DFT results

Calculations on the (100) Cu2YbSi2 surface (I4/mmm) (d_slab = 5.9 Å) with PBEsol yield a density of states within about 0.2 eV of the Fermi energy of 1.875 states/eV per atom.

Calculations on the (110) ordered SnSe0.25Te0.75 surface (P2/c) (d_slab = 11.1 Å) with MACE-MPA-0 (machine-learned potential) yield an E_surf of 0.15 J m-2.

With HSE06, we obtain for the (110) CsBr2 surface (I4/mmm) (d_slab = 3.4 Å) a mean nearest-neighbor separation of 2.959 Å, a height difference between the highest and lowest nuclei in the film of 0.000 Å and a smallest interatomic separation of 2.399 Å.

Calculations on a Cu dopant on a Cd site (Cu_Cd) (next to 4 Se) in HgCd4S3Se2 (Cm) (1/12 substitution) with PBEsol+D3(BJ) yield a computed E_gap (HOMO-LUMO) of 0.000 eV.

With EAM (force field), we obtain for Fe4Ni3Pt (I4/mmm) a mean atomic volume of 11.4 Å3/atom.

Calculations on a neutral missing Cr atom (v_Cr) (next to 4 Cr and 4 Fe) in AlFeCr2 (F-43m) (32-site supercell) with PBEsol+DMFT yield a maximum dynamically screened moment of a d shell in the paramagnetic state of 1.766 Bohr magnetons and a maximum short-time (τ = 0) d-shell moment of 2.606 Bohr magnetons.

With rVV10, we obtain for LuSbI6 (C2) a me* of 0.82 m0.

Calculations on 3R-ScCuO2 with HSE06+BSE yield a n_BSE(589 nm) of 2.466.

With r2SCAN+SOC, we obtain for Nb3TiZr2N6 (P3m1) a density of states within about 0.4 eV of the Fermi energy of 0.342 states/eV per atom.

Calculations on the (110) CoFe6 surface (I4/mmm) (d_slab = 4.0 Å) with r2SCAN yield a density of states within about 0.2 eV of the Fermi energy of 1.005 states/eV per atom, a spin polarization near EF of -73.66 % and a maximum site-projected spin moment of 3.016 Bohr magnetons.

Calculations on As substituting for S (site 1 of 3) in Cu2CdSiS4 (Pmn21) (1 in 16) with r2SCAN+D3(BJ) (remark: doubtful: the moment doesn't fit the electron count, so bands are partly filled on this k-mesh) yield a total spin moment per cell of 0.892 Bohr magnetons and a maximum site-projected spin moment of 0.143 Bohr magnetons.

With MS-B86bl, we obtain for the (0001) surface of EuCd2Sb2 (P-3m1) (14.9 Å film) an E_vac − EF of 3.55 eV.

Calculations on a neutral Co-on-Ru antisite defect (Co_Ru) in AlCo2RuC (P4/mmm) (30-site supercell) with HSE06 yield a density of states within about 0.4 eV of the Fermi energy of 0.191 states/eV per atom, a spin polarization near EF of 16.90 %, a total spin moment per cell of 15.51 Bohr magnetons and a maximum site-projected spin moment of 1.510 Bohr magnetons.

With PBEsol, we obtain for a neutral Al-on-Co antisite defect (Al_Co) (6-fold site) in Al5Co2 (P6_3/mmc) (28-site supercell) a density of states within about 0.4 eV of the Fermi energy of 0.335 states/eV per atom.

With MACE-MPA-0 (machine-learned potential), we obtain for a neutral C interstitial (C_i) in Ti3TaC4 (Cmmm) (relative to the pure elements, supercell of 32 atoms) an E_f of 3.82 eV.

With MACE-MPA-0 (machine-learned potential), we obtain for the (10-10) Bi2Sn3PdSr3 surface (P-62m) (d_slab = 7.1 Å) an E_surf of 0.38 J m-2.